Q: What does hybrid DFT (HSE06) give for an O vacancy near the interface of SiO2 on the polar faces of 4H-SiC (3.1 Å into the amorphous SiO2 from interface 1, the Si face, (0001), of 4H-SiC against SiO2, at a site bonded to 2 Si) (remark: one site in one model; this method missed its lab check)?
A: The +2/0 CTL referenced to the 4H-SiC VBM is 0.63 eV, the +2/0 charge-transition level with respect to the 4H-SiC CBM, positive below it is 2.50 eV, the defect level (+2/0) above E$_V$ of a-SiO$_2$ is 2.93 eV and the (+2/0) charge transition level below the CBM of amorphous SiO$_2$ is 4.54 eV.